GaAl5Sb6(010) surface [Cm, no. 8], t_film = 13.2 Å by DFT-r2SCAN → valence band maximum below the vacuum level 5.00 eV